According to one-shot HSE06 on r2SCAN+rVV10 orbitals and geometries, a free-standing (110) slab of monoclinic (P21/c) HfO2 with 8 cation layers (1 substitutional (NH)_O per 38 Å² of each surface) (remark: not checked against measurements) has a surface energy per unit area (mean of both faces, relative to the crystal and free NH3 and H2O at 0 K) of 1.98 J m-2, a relative energy (references: monoclinic P21/c bulk, free NH3 and free H2O, 0 K) of 584.7 meV per cation and an energy per O-to-NH exchange on the clean film by reaction with NH3 and loss of H2O (products minus reactants) of 1.095 eV. According to HSE06 on r2SCAN+rVV10 geometries, a free-standing (010) slab of monoclinic (P21/c) Hf0.5Zr0.5O2 with 6 cation layers (Hf planes alternating with Zr planes, NH3 coverage: 1 per 27 Å² cell on each face) (remark: not checked against measurements) has a surface energy per unit area (mean of both faces, relative to the crystal and free NH3 at 0 K) of 1.00 J m-2, a relative energy (references: bulk monoclinic P21/c and free NH3, 0 K) of 276.9 meV per cation and an integral adsorption energy per NH3, starting from the uncovered film (negative for exothermic uptake) of -0.585 eV. According to r2SCAN on r2SCAN+rVV10 geometries, a Pca2_1 ZrO2 (001) slab in vacuum (6 cation layers) (polar axis ∥ c, H2O adsorbed on both sides (1 per side per 27 Å² cell), the positive side losing 1 H⁺ per cell to the negative side) (remark: not checked against measurements) has a surface energy per unit area (mean of both faces, relative to the crystal and free H2O at 0 K) of 0.69 J m-2, a relative energy (references: bulk monoclinic P21/c and free H2O, 0 K) of 241.3 meV per cation and an energy of the uncleaved crystal above the bulk monoclinic phase (space group P21/c) of 50.0 meV per cation. At the one-shot HSE06 on r2SCAN+rVV10 orbitals and geometries level, a (0001) slab in vacuum with 6 cation layers cleaved from bulk wurtzite ZnO (space group P6_3mc) ((2×2) surface cell of 36 Å², Cl⁻ added to the positive face and H⁺ to the negative face, 2 of each) (remark: not checked against measurements) shows a surface energy per unit area (mean of both faces, relative to the crystal and free HCl at 0 K) of 0.07 J m-2 and a 0 K formation energy E_form relative to wurtzite bulk (P63mc) and HCl(g) of 13.8 meV per cation. According to rev-vdW-DF2, Ni2Si(001) in Pnma (outer planes as cut: Ni/Si/Ni/Ni at depths of 0.0/0.4/1.0/1.7 Å, axes: 5.0 × 3.7 × 7.0 Å) (remark: not checked against measurements) has a surface energy per unit area of 2.26 J m-2. At the one-shot HSE06 on r2SCAN+rVV10 orbitals and geometries level, a free-standing (100) film of 4 cation layers cut from body-centred tetragonal (P42/mnm) GaN (indices in the a, b, c = 5.5, 5.5, 3.2 Å setting, adsorbate-free) (remark: not checked against measurements) shows a surface energy per unit area (mean of both faces) of 1.20 J m-2, an excess energy over wurtzite bulk (P63mc) of 429.4 meV per cation and an energy of the crystal that it was cut from relative to the bulk wurtzite (P63mc) phase of 104.0 meV per cation. At the r2SCAN on r2SCAN+rVV10 geometries level, a free-standing (100) film of 8 cation layers cut from anatase (I41/amd) TiO2 (bare) (remark: not checked against measurements) shows a surface energy per unit area (mean of both faces) of 0.78 J m-2 and a magnitude of the vacuum potential step across the slab of 0.00 eV. According to LDA on rescaled PBEsol geometries, TiN(553) in Fm-3m (N-terminated (111) vicinal, no reconstruction, lowest-energy step termination at mid-range μ in PBEsol, lowest CN = 3 (N), N step excess of −0.67 atoms per period over bulk and terrace contributions) (remark: not checked against measurements) has a surface energy per unit area (chemical potentials midway between the pure elements' limits) of 3.77 J m-2. According to LDA on rescaled PBEsol geometries, Ru(30-32) in P63/mmc (vicinal, unreconstructed, terrace plane: (10-11), terrace termination: short d_12, edge termination: 2nd lowest PBEsol energy, min. CN: 6 (Ru)) (remark: not checked against measurements) has a surface energy per unit area of 3.86 J m-2. According to RPBE//rev-vdW-DF2, NiAl(111) in Pm-3m (outer planes as cut: Al/Ni/Al/Ni at depths of 0.0/0.8/1.7/2.5 Å) (remark: not checked against measurements) has a surface energy per unit area (at mid-range chemical potentials) of 1.72 J m-2. At the PBEsol on r2SCAN+rVV10 geometries level, the 6-cation-layer free-standing (001) slab of C2/m θ-Al2O3 (Miller indices referred to a 11.8 × 2.9 × 5.6 Å cell, 2×1 surface cell, 1 NH3 adsorbed per 34 Å² cell on each surface) (remark: not checked against measurements) shows a surface energy per unit area (mean of both faces, relative to the crystal and free NH3 at 0 K) of 1.05 J m-2, a formation energy from bulk corundum (α, R-3c) and free NH3 molecules at 0 K of 281.1 meV per cation, an energy of the crystal that it was cut from relative to the bulk α (corundum, R-3c) phase of 94.7 meV per cation and an integral adsorption energy per NH3, starting from the uncovered film (negative for exothermic uptake) of -2.782 eV. At the PBEsol on r2SCAN+rVV10 geometries level, a free-standing (-201) film of 8 cation layers cut from β (C2/m) Ga2O3 (indexed on a 12.2 × 3.0 × 5.8 Å cell, bare) (remark: not checked against measurements) shows a surface energy per unit area (mean of both faces) of 0.92 J m-2, an energy relative to the bulk β (C2/m) phase of 160.6 meV per cation and a magnitude of the vacuum potential step across the slab of 0.00 eV.